1. In<sub>2</sub>PbF<sub>4</sub> in I4/mmm, isolated sheet, 4-layer: rVV10 IP 5.0 eV
2. ordered Sr<sub>0.2</sub>Ca<sub>0.8</sub>O in C2/m, S dopant on an O site (next to 4 Ca and 2 Sr), 1 out of 15: HSE calculated largest gap near E<sub>F</sub> 4.746 eV, calculated E<sub>LUMO</sub> − E<sub>HOMO</sub> 4.746 eV
3. AgCu<sub>4</sub>Al<sub>3</sub> in Pmma, neutral B interstitial, 32-atom cell, chemical potentials of the pure elements: OFR2 (remark: doubtful: it includes the strain energy of another functional's geometry) defect formation enthalpy ΔH<sub>f</sub> 2.4 eV
4. alpha-Ga2O3 in R-3c, (11-20) surface, 10.0 Å film: HSE mean nearest-neighbour distance 1.889 Å, height difference between the highest and lowest nuclei in the film 9.496 Å, separation of the closest pair of atoms 1.800 Å
5. CuTiGe in Pnma, (010) surface, 5.7 Å thick: PET-MAD-S 1.6 (machine-learned potential) surface energy 2.0 J m-2
6. Sr3Sn5 in Cmcm, Ga substituting for Sn (11-fold site), 1 in 20: HSE (remark: doubtful: it includes the strain energy of another functional's geometry) ΔE<sub>sub</sub> 0.1 eV
7. YPt<sub>2</sub>Si in Pnma: DFT-LDA electronic DOS in a window of about ±0.4 eV centered on the Fermi energy 0.378 states/eV per atom
8. PtPdSi<sub>2</sub> in Pmc2<sub>1</sub>: r²SCAN lattice parameter a 3.544 Å, b 6.046 Å, c-axis lattice parameter 5.582 Å
9. Ag<sub>6</sub>Al in R-3: MS0 (remark: doubtful: it includes the strain energy of another functional's geometry) enthalpy of formation -0.1 eV/atom
10. BaMnIrAs2 in I-4m2: SevenNet-0 (machine-learned potential) (remark: not the ground state) frequency of the lowest Γ-point optical mode (negative values denote imaginary frequencies) 55.19 1/cm
11. LaRuPd<sub>2</sub>Al<sub>4</sub> in R-3m, neutral Al self-interstitial, simulation box of 32 atoms: r²SCAN+SOC electronic DOS in a window of about ±0.4 eV centered on the Fermi energy 0.398 states/eV per atom
12. Zr<sub>2</sub>VCN<sub>2</sub> in P3m1, neutral C-site vacancy, 24-atom cell, chemical potentials of the pure elements: OFR2 (remark: doubtful: it includes the strain energy of another functional's geometry) defect formation enthalpy ΔH<sub>f</sub> 1.0 eV
13. In8P3As5 in Cm, Pb substituting for In (site 6 of 6), 1 in 16: GGA-PBEsol ΔE<sub>sub</sub> 1.2 eV
14. Fe5Al8 in I-43m: DFT-LDA (remark: doubtful: it includes the strain energy of another functional's geometry) enthalpy of formation -0.3 eV/atom
15. Ca<sub>3</sub>Cu<sub>3</sub>Ga<sub>6</sub>Sn<sub>2</sub>Si in C2: r²SCAN (remark: doubtful: the cell and its end members may not have kept one structure) energy relative to the composition-weighted average of CaCuGa<sub>2</sub>Si and CaCuGa<sub>2</sub>Sn in their Imm2 forms 3.777 meV per atom
16. FrTl<sub>2</sub>Cl<sub>3</sub> in I4/mmm: r²SCAN lattice parameter a 4.770 Å, c-axis lattice parameter 19.94 Å